Calculations on the Sr-La-In compound SrLa2In9 (P4/mmm) with r2SCAN yield an electrons per atom (filled shells, La 5d) of 2.5, a band centre from the Fermi level (filled shells, La 5d) of -2.08 eV, an electrons per atom (filled shells, La 4f) of 0.1, a band centre from the Fermi level (filled shells, La 4f) of -1.19 eV, an electrons per atom (filled shells, In 5s) of 1.2 and a band centre from the Fermi level (filled shells, In 5s) of -5.06 eV. Calculations on Pd2GaAl8 (C2/m) with r2SCAN yield an electrons per atom (filled shells, Al 3p) of 2.1 and a band centre from the Fermi level (filled shells, Al 3p) of -4.42 eV. With r2SCAN, we obtain for Mg2Pd5Al (Pbam) an electrons per atom (filled shells, Pd 4d) of 9.5, a band centre from the Fermi level (filled shells, Pd 4d) of -2.97 eV, an electrons per atom (filled shells, Al 3p) of 2.3 and a band centre from the Fermi level (filled shells, Al 3p) of -3.47 eV. Calculations on Te2S3Cl (P-1) with r²SCAN+rVV10 yield an electrons per atom (filled shells, Te 5s) of 1.9, a band centre from the valence band top (filled shells, Te 5s) of -11.30 eV, an electrons per atom (filled shells, Te 5p) of 3.3, an electrons per atom (filled shells, S 3p) of 4.4, a band centre from the valence band top (filled shells, S 3p) of -3.20 eV and an electrons per atom (filled shells, Cl 3p) of 5.5. Calculations on titanium gallium boride (Ti3GaB4) (Pmmm) with r2SCAN yield an electrons per atom (filled shells, Ti 3d) of 2.9, a band centre from the Fermi level (filled shells, Ti 3d) of -2.84 eV, an electrons per atom (filled shells, Ga 4s) of 1.0, a band centre from the Fermi level (filled shells, Ga 4s) of -8.11 eV, an electrons per atom (filled shells, Ga 4p) of 2.3 and a band centre from the Fermi level (filled shells, Ga 4p) of -4.04 eV. Calculations on Ti2Nb4Ge3C3 (C2/c) with r2SCAN yield an electrons per atom (filled shells, Ge 4p) of 2.8, a band centre from the Fermi level (filled shells, Ge 4p) of -3.29 eV, an electrons per atom (filled shells, C 2p) of 3.2 and a band centre from the Fermi level (filled shells, C 2p) of -4.35 eV. Calculations on Rh3Zn3Sb (R-3m) with r2SCAN yield an electrons per atom (filled shells, Rh 4d) of 8.7, a band centre from the Fermi level (filled shells, Rh 4d) of -2.87 eV, an electrons per atom (filled shells, Zn 3d) of 10, a band centre from the Fermi level (filled shells, Zn 3d) of -7.52 eV, an electrons per atom (filled shells, Sb 5s) of 1.5 and a band centre from the Fermi level (filled shells, Sb 5s) of -11.00 eV. Calculations on TiP2O7 (P21/c) with r2SCAN yield an electrons per atom (filled shells, Ti 3d) of 1.9, a band centre from the valence band top (filled shells, Ti 3d) of -3.83 eV, an electrons per atom (filled shells, P 3p) of 1.0, a band centre from the valence band top (filled shells, P 3p) of -5.26 eV, an electrons per atom (filled shells, O 2p) of 5.0 and a band centre from the valence band top (filled shells, O 2p) of -2.84 eV. With r²SCAN+rVV10, we obtain for C8H10K2N2Zn (C2/c) an electrons per atom (filled shells, K 3p) of 6.0, a band centre from the valence band top (filled shells, K 3p) of -11.37 eV, an electrons per atom (filled shells, Zn 3d) of 9.9, a band centre from the valence band top (filled shells, Zn 3d) of -4.56 eV, an electrons per atom (filled shells, C 2p) of 3.1 and a band centre from the valence band top (filled shells, C 2p) of -1.92 eV. Calculations on sodium mercury indium bromide (Na2HgIn2Br6) (C2/m) with r²SCAN+rVV10 yield an electrons per atom (filled shells, Hg 5d) of 10, a band centre from the valence band top (filled shells, Hg 5d) of -4.17 eV, an electrons per atom (filled shells, In 5s) of 1.1, a band centre from the valence band top (filled shells, In 5s) of -5.19 eV, an electrons per atom (filled shells, In 5p) of 1.5 and an electrons per atom (filled shells, Br 4p) of 5.5. With r2SCAN, we obtain for the Ni-Cu compound NiCu (R-3m) an electrons per atom (filled shells, Ni 3d) of 8.8, a band centre from the Fermi level (filled shells, Ni 3d) of -2.16 eV, an electrons per atom (filled shells, Cu 3d) of 9.8 and a band centre from the Fermi level (filled shells, Cu 3d) of -3.06 eV. With r2SCAN, we obtain for titanium ruthenium silicide (Ti3Ru4Si) (R-3m) an electrons per atom (filled shells, Ti 3d) of 2.7, a band centre from the Fermi level (filled shells, Ti 3d) of -2.63 eV, an electrons per atom (filled shells, Ru 4d) of 7.4, a band centre from the Fermi level (filled shells, Ru 4d) of -2.82 eV, an electrons per atom (filled shells, Si 3p) of 2.9 and a band centre from the Fermi level (filled shells, Si 3p) of -4.30 eV. With r²SCAN+U+rVV10, we obtain for barium cobalt chloride (BaCo2Cl6) (C2/c) an electrons per atom (filled shells, Ba 5p) of 6.0, a band centre from the valence band top (filled shells, Ba 5p) of -10.95 eV, an electrons per atom (filled shells, Co 3d) of 7.2, a band centre from the valence band top (filled shells, Co 3d) of -2.98 eV, an electrons per atom (filled shells, Cl 3p) of 5.7 and a band centre from the valence band top (filled shells, Cl 3p) of -1.86 eV. Calculations on cesium europium zinc telluride (CsEuZnTe3) (Cmcm) with r²SCAN+rVV10 yield an electrons per atom (filled shells, Cs 5p) of 6.0, a band centre from the Fermi level (filled shells, Cs 5p) of -8.25 eV, an electrons per atom (filled shells, Eu 5d) of 1.8, an electrons per atom (filled shells, Eu 4f) of 6.6, a band centre from the Fermi level (filled shells, Eu 4f) of -0.61 eV and an electrons per atom (filled shells, Zn 3d) of 10. Calculations on the Sc-Ta-Ni-Sn compound ScTaNi2Sn2 (Pmn21) with r2SCAN yield an electrons per atom (filled shells, Sn 5s) of 1.4, a band centre from the valence band top (filled shells, Sn 5s) of -7.88 eV, an electrons per atom (filled shells, Sn 5p) of 3.2 and a band centre from the valence band top (filled shells, Sn 5p) of -2.79 eV. Calculations on the Ti-Mo-Rh compound Ti3MoRh2 (P4/mmm) with r2SCAN yield an electrons per atom (filled shells, Ti 3d) of 2.8, a band centre from the Fermi level (filled shells, Ti 3d) of -2.28 eV, an electrons per atom (filled shells, Mo 4d) of 5.5, a band centre from the Fermi level (filled shells, Mo 4d) of -1.92 eV, an electrons per atom (filled shells, Rh 4d) of 8.3 and a band centre from the Fermi level (filled shells, Rh 4d) of -3.42 eV.